{"formula": "In1 O7 Si2 Y1", "sg": "C2", "xc": "DFT-PBE", "average distance d_avg from Si to the 4 nearest atoms [Å]": 1.646}
{"formula": "C1 Ge10 Si1 Sn4", "sg": "Pm", "xc": "DFT-PBEsol", "average distance d_avg from Si to the 4 nearest atoms [Å]": 2.361, "average distance d_avg from C to the 4 nearest atoms [Å]": 2.239}
{"formula": "ordered Si₁.₅Ge₀.₅N₂O", "sg": "P1", "xc": "DFT-PBE", "average distance d_avg from Si to the 4 nearest atoms [Å]": 1.719}
{"formula": "ordered Ge₁.₅Sn₀.₅SiN₄", "sg": "Pm", "xc": "DFT-PBEsol", "average distance d_avg from Si to the 4 nearest atoms [Å]": 1.769, "average distance d_avg from Sn to the 4 nearest atoms [Å]": 1.985}
{"formula": "ordered Ge₀.₉Sn₀.₀₅Si₀.₀₅", "sg": "Cm", "xc": "DFT (LDA)", "average distance d_avg from Si to the 4 nearest atoms [Å]": 2.398, "average distance d_avg from Sn to the 4 nearest atoms [Å]": 2.561}
{"formula": "thortveitite-type scandium disilicate", "xc": "DFT-PBEsol", "average distance d_avg from Si to the 4 nearest atoms [Å]": 1.636}